Computed values

At the PBEsol ΔSCF on r²SCAN+rVV10 geometries level, an N atom (bonded to 2 C and Hf) of intact adsorbed Hf(NMe2)4 on adsorbate-free Mo(110) (coverage 0.89 × 10¹⁴ cm⁻²) (remark: its lab check passed, but had no case like this; the hole is probably overscreened in this small cell; a charge-transfer final state, so the main line may lie higher) shows a core-level N 1s binding energy (from the Fermi level, calibrated to one measured line) of 398.43 eV.
According to r²SCAN ΔSCF on r²SCAN+rVV10 geometries, an N atom (bonded to O and F) of gaseous nitrosyl fluoride (FNO) (isolated, in vacuum) has a core-level N 1s binding energy (from the vacuum level, calibrated to one measured line) of 413.06 eV, a core-level N 1s binding-energy shift (relative to N bonded to 3 H in gaseous NH3) of 7.54 eV, an initial-state part of the N 1s shift (relative to N bonded to 3 H in gaseous NH3) of 7.16 eV and a final-state (screening) part of the N 1s shift (relative to N bonded to 3 H in gaseous NH3) of 0.38 eV.
According to LAK ΔSCF on r²SCAN geometries, an N atom (bonded to 1 Al at 2.06 Å and 5 Ta at 2.21 to 2.35 Å; in the electrode's outer plane) in a stack of TaN(001)/amorphous Al₂O₃/TaN(001) (remark: atoms' shifts narrowly missed their lab check; one small model of the interface; the stack has a lower, rebuilt form) has a core-level N 1s binding energy (from the Fermi level, calibrated to one measured line) of 397.78 eV and a core-level N 1s binding-energy shift (relative to the mean line inside the electrode) of -0.18 eV.
According to PBEsol ΔSCF on r²SCAN+rVV10 geometries, an N atom (bonded to 2 H and N, and to Al of the surface) of intact adsorbed N2H4 on pristine NiAl(110) (coverage 1.08 × 10¹⁴ cm⁻²) (remark: its lab check passed, but had no case like this) has a core-level N 1s binding energy (from the Fermi level, calibrated to one measured line) of 400.85 eV.